First-principles data

Crystal  Symmetry  Method  Calculated bandgap energy [eV]
lithium indium tungstate  C2/c, #15  HSE06  4.62